Simulation summary

formula	space group	case	method	remark	result
amorphous InGaZnO4 quenched at 270 K/ps	-	O atom (bonded to 2 Ga and 1 Zn; 3.70 Å from the defect) at interstitial H (charge -1; as H on metal; nearest metals Ga at 1.8 Å, Zn at 1.8 Å, Zn at 2.0 Å, Ga at 2.7 Å and In at 3.5 Å)	HSE06 on r2SCAN geometries	such values missed their lab check; a learned potential made the glass; usually not the lowest form at this charge	quadrupole coupling C_Q of ¹⁷O 5.61 MHz
aq. reaction producing SiHF(OH)(GeH3) + GeH4 from SiHF(GeH3)2 + H2O	-	undissociated molecules at 1 mol/L in pure water, no explicit solvent	ωB97M-V/SMD//B3LYP-D4	checked against only a few measurements	Gibbs energy of reaction at 25 °C -97.0 kJ/mol; electronic energy of reaction -81.1 kJ/mol
bare W(110) surface	-	reaction HfCp2Me2 → Hf(C5H5)2Me* + Me* (HfCp2Me2 = bis(cyclopentadienyl)dimethylhafnium) at a full inhibitor layer of trimethoxy(propyl)silane (bound by Si(nPr)(OMe)3 → SiC5H13O2* + CH2O* + ½ H2; 2.0 per nm²), 1.48 nm² cell	optB88-vdW//r2SCAN+rVV10	not checked against measurements; an unconfirmed saddle; the inhibitors move aside, over an unknown barrier	transition-state energy (relative to the separated reactants) 0.85 eV; activation barrier (from the adsorbed state) 1.87 eV; shift of the transition-state energy by the inhibitor (inhibited less uninhibited surface, each at its best site) 2.41 eV
TiSi2	Fddd	off-center P on Ti's site, with a the shortest axis and c the longest	r²SCAN	not checked against measurements	formation energy relative to that of P's most stable site (extreme Ti-rich limit, where a native defect costs no energy) 5.86 eV; formation energy relative to that of P's most stable site (extreme Si-rich limit, where a native defect costs no energy) 0.38 eV; formation energy relative to that of P's most stable site (chemical potentials midway between their two extremes) 3.12 eV
a-InZnO (In:Zn = 1:1)	-	O atom (bonded to 2 In and 2 Zn; 2.86 Å from the defect) at an O vacancy (charge 0; the missing O was bonded to 2 In and 1 Zn; nearest metals Zn at 1.7 Å, In at 1.7 Å, In at 2.1 Å, In at 3.2 Å and In at 3.4 Å)	r²SCAN	not checked against measurements; a learned potential made the glass; with the core hole its sign may differ	initial-state O 1s binding-energy shift (relative to its element's mean in the defect-free film) 0.03 eV; initial-state O 1s binding-energy shift (relative to the same atom without the defect) 0.09 eV
B1 MgO	-	O-site S, net spin 1 μB at charge +1 and 0 μB at charge 0	HISS + one-dimensional multiphonon theory with HSE06 coupling	the carrier changes its orbital on the way; from an extrapolated curve; such values missed their lab check badly, and real capture can be far faster	direct multiphonon capture cross-section at 300 K (hole capture at charge 0) 1.6e-14 cm²
bulk Si (Fd-3m) containing Sb_Si defects at a site fraction of 0.781% (3.9×10²⁰ cm⁻³)	-	periodic array of neutral dopants, at the undoped r2SCAN lattice, no spin-orbit coupling	HSE06 on r2SCAN geometries	not checked against measurements	dopant scattering potential for electrons (rms matrix element times cell volume, between states 0.58 Å⁻¹ apart and 0.04 eV from the band edge) 7 eV Å³
gaseous NOI⁻	-	doublet, in loosely held pieces, anion of: iodooxonitrogen	ωB97X-D3(BJ)	-	zero-point energy 0.135 eV